First-principles data

crystal, case, functional, remark, result
Ga vacancy near the pseudomorphic Al0.25Ga0.75N/GaN(0001) interface, "1.6 Å deep on the Al0.25Ga0.75N side of interface 1 with Ga-polar (0001) GaN, 4 N neighbours", TASK, one site in one model; one charge is only metastable; the defect moves or rebonds away from this site; the same calculation in HSE06 missed its lab check, (+4/+3) charge transition level above the VBM of GaN -0.56 eV
near-interface O vacancy complexed with 2 F atoms at SiO2/GaN(1-100), 0.7 Å from interface 1 on the amorphous SiO2 side, r²SCAN, one site in one model; the same calculation in HSE06 missed its lab check, (+1/0) charge transition level above the VBM of GaN 0.52 eV
an N vacancy near the interface of pseudomorphic Al0.5Ga0.5N on GaN(0001), "3.5 Å into the Al0.5Ga0.5N from interface 1, the Ga face, (0001), of GaN against Al0.5Ga0.5N, at a site bonded to 2 Al + 2 Ga", HSE06, one site in one model; one charge is only metastable; this method missed its lab check, "(+1/0) charge transition level above the VBM of GaN 3.32 eV; trap depth below the GaN conduction band edge, +1/0 transition -0.10 eV; (+1/0) charge transition level above the VBM of Al0.5Ga0.5N 3.60 eV; trap depth below the Al0.5Ga0.5N conduction band edge, +1/0 transition 0.55 eV; (0/-1) charge transition level above the VBM of GaN 3.58 eV; trap depth below the GaN conduction band edge, 0/-1 transition -0.37 eV"
V_O–N pair near the Al2O3/GaN(0001) heterointerface, "GaN(000-1)/a-Al2O3, N face, interface 2, distance 1.1 Å into a-Al2O3", r²SCAN, one site in one model; the same calculation in HSE06 missed its lab check, (0/-1) charge transition level above the VBM of GaN 1.41 eV
H interstitial near Si3N4 on both polar faces of GaN, "depth 3.7 Å in GaN from interface 1 between Ga-face (0001) GaN and Si3N4, coordinated by 1 N at q = +1, by 2 Ga at q = -1", HISS, "one site in one model; a metastable level in HSE06; the H stays a proton, with its electrons on the stack's own atoms; its depth differs with its charge; the same calculation in HSE06 missed its lab check", (0/-1) charge transition level above the VBM of GaN 2.87 eV
"nitrogen dangling bond with three Ga neighbours plus an added F atom, near the interface of an Al2SiO5 on GaN(0001) stack", "N-face GaN(000-1)/Al2SiO5, interface no. 2, 1.2 Å on the GaN side", r²SCAN, one site in one model; a lower structure may be missing; the passivant doesn't stay bonded at the defect; the defect moves or rebonds away from this site; its depth differs with its charge; the same calculation in HSE06 missed its lab check, (-1/-2) charge transition level above the VBM of GaN 1.35 eV